Calculated properties

Mn at the coincidence interface of Rh(111) with N-terminated TiN(111), one solute atom per 1.00 nm², matched at 16:13 surface cells, rotated by 13.9°, TiN strained by -0.4% and -0.4%
functional: RPBE
remark: the same calculation in r2SCAN missed its lab check; an idealized interface, with no sites tried inside the TiN
Rice-Wang ΔW_sep per solute, solute retained on the cleaved Rh surface (< 0 embrittling): 0.42 eV

Ni at the coincidence interface of Cu(111) with Ta-terminated trigonal Ta2N(0001), one solute atom per 0.72 nm², matched at 13:9 surface cells, rotated by 13.9°, Ta2N strained by -1.2% and -1.2%
functional: RPBE
remark: the same calculation in r2SCAN missed its lab check; an idealized interface, with no sites tried inside the Ta2N; the conductor would break within itself first
Rice-Wang ΔW_sep per solute, solute retained on the cleaved Cu surface (< 0 embrittling): 0.25 eV

Ag at the coincidence interface of Cu(111) with two sheets of 2H-MoS2, areal solute density 1/1.04 nm⁻², commensurate 19:12 surface cells, θ = 6.6°, ε(MoS2) = -0.2%, -0.2%
functional: RPBE+D4
remark: the same calculation in r2SCAN missed its lab check; an idealized interface, with no sites tried inside the MoS2; includes a transfer of charge that parted faces wouldn't have
ΔW_sep per solute atom (Rice-Wang), solute on the MoS2 fracture surface, negative for embrittlement: 1.73 eV

Ti at the Σ9 (114)[1-10] symmetric tilt grain boundary in fcc Ir, one solute atom per 1.25 nm²
functional: PBEsol
remark: only its sign in r2SCAN was checked against measurements; the parted cell's thin grains changed as it relaxed
change in Griffith work of interfacial separation per solute atom (Rice-Wang, negative if embrittling), solute kept at the site where cleavage finds it: 0.52 eV